Calculated properties

monoclinic NaO3 [#4] was studied in r2SCAN meta-GGA, where its lowest optical phonon at the zone centre (negative if imaginary) equals 79.90 cm⁻¹. Within PET-OMat-S (machine-learned potential), chalcopyrite Ga0.5Al0.5N (-1.5% (001) biaxial strain) is found to have a lowest optical phonon at the zone centre (negative if imaginary) of 210.1 cm⁻¹, a mean lattice thermal conductivity at 300 K of 90.35 W/(m K), a lattice thermal conductivity across the c axis at 300 K of 87.02 W/(m K), a lattice thermal conductivity along the c axis at 300 K of 97.00 W/(m K) and a mean lattice thermal conductivity at 300 K with a single isotope of each element of 95.14 W/(m K). Within r2SCAN meta-GGA, delta-AuSn (+1% [11-20] uniaxial strain, lateral dimensions fixed) is found to have a lowest optical phonon at the zone centre (negative if imaginary) of 46.57 cm⁻¹, an electron-phonon coupling constant λ of 0.557 and an electrons' mean free path at 300 K of 9.487 nm. Pd2FeAu [P4/mmm] was studied in EAM (force field), where its lowest optical phonon at the zone centre (negative if imaginary) equals 85.06 cm⁻¹. tetragonal Fr2SnCl4 [#139] was studied in HISS, where its lowest optical phonon at the zone centre (negative if imaginary) equals -94.51 cm⁻¹. monoclinic ordered Hg0.75Zn0.25Se0.75Te0.25 [#6] was studied in PET-OMat-S (machine-learned potential), where its lowest optical phonon at the zone centre (negative if imaginary) equals 19.45 cm⁻¹. Within GFN1-xTB (tight binding), orthorhombic ZrMoS4 [#59] (+2.4% [100] uniaxial strain) (remark: doubtful: it relaxed to a cell whose proportions differ from the given one's by over 8%) is found to have a lowest optical phonon at the zone centre (negative if imaginary) of 24.64 cm⁻¹. Within DFT (PBEsol), WNi6In [P4/mmm] is found to have a lowest optical phonon at the zone centre (negative if imaginary) of 113.1 cm⁻¹, a resistivity from phonons at 300 K (in the basal plane) of 40.78 μΩ cm, a resistivity from phonons at 300 K (along c) of 59.02 μΩ cm, an electron-phonon coupling constant λ of 0.254 and an electrons' mean free path at 300 K of 4.376 nm. rhombohedral Lu2BiSbO6 [#146] (+0.5% (0001) biaxial strain) was studied in DFT (PBEsol), where its lowest optical phonon at the zone centre (negative if imaginary) equals 68.94 cm⁻¹, its mean electronic relative permittivity equals 5.018, its long-wavelength refractive index (mean over directions) equals 2.240 and its birefringence (extraordinary less ordinary index) equals -0.057. BaFe2Si2N [I4/mmm] was studied in HSE06 hybrid DFT (remark: doubtful), where its lowest optical phonon at the zone centre (negative if imaginary) equals 123.8 cm⁻¹. ZrAl3-type Pd3In (-1% [001] uniaxial strain) was studied in HSE06 hybrid DFT, where its lowest optical phonon at the zone centre (negative if imaginary) equals 103.8 cm⁻¹. tetragonal Ba4MgAl [#123] was studied in HISS, where its lowest optical phonon at the zone centre (negative if imaginary) equals 26.69 cm⁻¹. monoclinic MgAsPN4 [#9] was studied in r2SCAN meta-GGA, where its lowest optical phonon at the zone centre (negative if imaginary) equals 154.5 cm⁻¹, its mean electronic relative permittivity equals 4.215 and its long-wavelength refractive index (mean over directions) equals 2.053. orthorhombic Nb5Ge [#65] was studied in PET-OMat-S (machine-learned potential), where its lowest optical phonon at the zone centre (negative if imaginary) equals 91.60 cm⁻¹. monoclinic ScSn3C3N [#6] (with the lattice vectors of GaSn3C3N) was studied in SevenNet-0 (machine-learned potential), where its lowest optical phonon at the zone centre (negative if imaginary) equals 87.18 cm⁻¹. Within DFT (PBEsol), orthorhombic ZrSnO4 [#65] is found to have a lowest optical phonon at the zone centre (negative if imaginary) of 116.7 cm⁻¹. NbAl [Fd-3m] (on the lattice of WAl) was studied in SevenNet-0 (machine-learned potential), where its lowest optical phonon at the zone centre (negative if imaginary) equals 155.1 cm⁻¹. galena (PbS) (+0.5% [110] uniaxial strain) was studied in DFT-LDA, where its lowest optical phonon at the zone centre (negative if imaginary) equals 76.25 cm⁻¹. cubic Mg6TiO8 [#225] (+1.5% [001] uniaxial strain) was studied in r2SCAN meta-GGA, where its lowest optical phonon at the zone centre (negative if imaginary) equals 186.8 cm⁻¹. Within DFT (PBEsol), Sr2ZnO3 [Pnma] (-1% biaxial strain in the (100) plane) is found to have a lowest optical phonon at the zone centre (negative if imaginary) of 53.93 cm⁻¹, a mean electronic relative permittivity of 4.171 and a long-wavelength refractive index (mean over directions) of 2.042. Nb5Cu [Cmmm] was studied in PET-OMat-S (machine-learned potential), where its lowest optical phonon at the zone centre (negative if imaginary) equals 103.1 cm⁻¹. tetragonal FePt2Pd [#123] was studied in DFT (PBEsol) (remark: not the ground state), where its lowest optical phonon at the zone centre (negative if imaginary) equals 80.12 cm⁻¹. tetragonal Nb3Pt4 [#139] was studied in HISS, where its lowest optical phonon at the zone centre (negative if imaginary) equals 70.31 cm⁻¹. Within DFT-LDA, orthorhombic AgSn2Te3 [#71] (+1% [010] uniaxial strain) is found to have a lowest optical phonon at the zone centre (negative if imaginary) of 38.30 cm⁻¹.